Simulation summary

Within rev-vdW-DF2, an ordered monolayer of the thiol C12H10S (R-SH → RS* + ½ H2, R = biphenyl-4-yl) on clean Cu(111) (4.55 molecules/nm², 2 per cell) (remark: this kind of calculation missed its lab check; without the metal adatoms that real thiolates bind; such changes were mostly too negative) is found to have a change in work function on coating of -1.41 eV.
Within RPBE//r2SCAN+rVV10, initially bare Al(110), after adsorbing 4.4 N per nm² (0.90 nm² cell) (remark: a rebuilt layer, which a real surface needn't reach; r2SCAN+rVV10 missed its lab check on level shifts) is found to have a work function of 3.62 eV and a change in work function from the unmodified surface of -0.40 eV.
A Zn atom (bonded to 5 O; 2.98 Å from the defect) at interstitial H (charge +1; as a hydroxyl; nearest metals Zn at 2.5 Å, Zn at 2.6 Å, In at 2.6 Å, In at 2.6 Å and Zn at 2.8 Å) in In-Zn-O in the amorphous phase (In:Zn at. ratio 1:2) was studied in HSE06 on r2SCAN geometries (remark: such values missed their lab check; a learned potential made the glass), where its quadrupole coupling C_Q of ⁶⁷Zn equals -16.5 MHz.
gaseous AlH2(SMe) (name: dihydrido(methanethiolato)aluminium) was studied in ωB97M-V without VV10//ωB97X-D3(BJ), where its dipole moment equals 1.38 D.
Within HSE06 on r2SCAN+rVV10 geometries, Hf0.5Zr0.5O2 with the monoclinic P21/c structure, Co acceptors on 9.38% of the cation sublattice, O-site vacancies (4.69%) providing charge compensation (unstressed, disorder represented by a single Zr15Hf14Co3O61 quasirandom cell) (remark: not checked against measurements) is found to have a computed band gap (counting any defect levels) of 4.16 eV.
Within CCSD(T)//ωB97X-D3(BJ), the gas-phase dissociation BMe2I → BMeI + CH3 (remark: not checked against measurements) is found to have a bond dissociation energy at 0 K of 4.39 eV.
Within ωB97M-V//ωB97X-D3(BJ), gaseous TeO2 (name: tellurium dioxide) is found to have an adiabatic electron affinity of 2.31 eV.
Within DD-r2SCAN, a Cd atom occupying a Si lattice site (Cd_Si) in low quartz (SiO2) (spin state with total moment 0 μB for defect charge 0 and 1 μB for defect charge -1) (remark: it has rearranged away from the named sites) is found to have a mass-weighted displacement ΔQ between the charge states (0/-1) of 16.42 amu^½ Å and a largest displacement of an atom between the charge states (0/-1) of 1.72 Å.